DFT results

Hf2Zr2C (P-3m1) was studied in HSE12s, where its C33 equals 237.8 GPa, its C44 equals 59.06 GPa, its Poisson's ratio (Voigt–Reuss–Hill average) equals 0.238, its isotropic aggregate VP equals 4.895 km s⁻¹, its aggregate shear-wave velocity VS equals 2.871 km s⁻¹ and its θD^el equals 353.0 K.
Within DFT (PBEsol), LiZnP (F-43m) is found to have a lowest Γ-point phonon frequency excluding acoustic modes (imaginary reported as negative) of 238.9 cm⁻¹, a mean phonon thermal conductivity κph at a temperature of 300 K of 10.12 W m⁻¹ K⁻¹ and an average lattice thermal conductivity of the isotopically pure crystal at 300 K of 10.36 W m⁻¹ K⁻¹.
Within DFT (PBEsol), Nb3VFe4Sb4 (P-43m, #215) is found to have a bulk elastic modulus of 181 GPa.
Ca4BiTe2Br (I4/mmm, #139) was studied in PBEsol+D3, where its formation energy per atom equals -1.64 eV/atom.
CaFe2Al3 (P4/mmm, #123) (applied [110]–[001] shear of +2.25%) was studied in DFT (r2SCAN), where its lowest Γ-point phonon frequency excluding acoustic modes (imaginary reported as negative) equals 115.4 cm⁻¹.
Within vdW-DF3-opt1, Ba4ZnCd (Cmmm, #65) is found to have a volume of 41.8 A^3/atom.
Within DFT (r2SCAN), Zr2Ir2BiSb (P-4m2, #115) (remark: without LO-TO splitting) is found to have a highest phonon wavenumber at q = 0 (without LO–TO splitting) of 226 cm⁻¹.
BeZn2S2Se (P3m1) was studied in GW (G0W0@HSE06), where its calculated min. direct gap equals 3.734 eV.